With DFT (r2SCAN), we obtain for In substituting for Mg in MgZnS2 in P-4m2 (1 in 8) a lattice parameter a of 3.919 Å, a c of 5.603 Å, a mean dopant–neighbour distance over the 4 closest atoms of 2.638 Å and a volumetric strain based on volume per atom of 1.985 %.

With hybrid DFT (HSE06), we obtain for Si at the O position (4-fold site) in barium zirconium oxide (BaZrO3) in I4/mcm (sublattice concentration 1/24) a lattice parameter a of 6.035 Å, a c of 8.394 Å, a mean dopant–neighbour distance over the 2 closest atoms of 2.513 Å and a volumetric strain based on volume per atom of 3.749 %.

Calculations on Cl at the O position (3-fold site) in strontium tantalum oxide (Sr2Ta2O7) in C2/m (sublattice concentration 1/21) with hybrid DFT (HSE06) yield a lattice parameter a of 6.746 Å, a b-axis lattice constant of 10.56 Å, a c of 5.653 Å, an average distance from the dopant site to its nearest neighbor of 2.623 Å and a volumetric strain based on volume per atom of 0.354 %.

Calculations on Pt at the Cu position in intermetallic Sc4ZrCu in P4/mmm (sublattice concentration 1/4) with DFT (r2SCAN) yield a lattice parameter a of 3.212 Å, a c of 12.96 Å, a mean dopant–neighbour distance over the 8 closest atoms of 2.797 Å and a volumetric strain based on volume per atom of 0.686 %.

With DFT (r2SCAN), we obtain for Fe at the Zr position in reidite (ZrSiO4) (sublattice concentration 1/8) a lattice parameter a of 4.725 Å, a c of 10.54 Å, a mean dopant–neighbour distance over the 8 closest atoms of 2.199 Å and a volumetric strain based on volume per atom of -0.486 %.

Calculations on manganese silicide (Mn3Si4) in I4/mmm with DFT (PBEsol) yield a lattice parameter a of 2.874 Å and a c of 18.40 Å.

With DFT (r2SCAN), we obtain for TiVN in P4/nmm a lattice parameter a of 3.043 Å, a c of 7.142 Å, a mass density of 5.664 g/cm3, a mean nearest-neighbour distance of 1.992 Å and a minimum distance between any two atoms of 1.956 Å.

With DFT (r2SCAN), we obtain for Br substituting for Se (site 3 of 4) in MgZnSSe in Pm (25% Br) a lattice parameter a of 7.053 Å, a b-axis lattice constant of 4.074 Å, a c of 13.08 Å, a mean dopant–neighbour distance over the 4 closest atoms of 2.790 Å and a volumetric strain based on volume per atom of 3.511 %.